Computed values

α-cristobalite SiO2(101) with 4.9 single silanols per nm², reaction O-AlEt2* + N2O → O-AlEt(OEt)* + N2 (oxidant's insertion; following O-H* + AlEt3 → O-AlEt2* + C2H6; the grafted Al is bonded to one O and one OH of the surface), 1.63 nm² cell by r²SCAN+rVV10 (remark: not checked against measurements) => barrier height ΔE‡ referenced to the adsorbed reactant state 1.46 eV, ETS relative to the separated reactants 1.18 eV, reverse barrier from the adsorbed products 5.20 eV, overall Ea (max. rise from any state to a later state, incl. desorption) 1.46 eV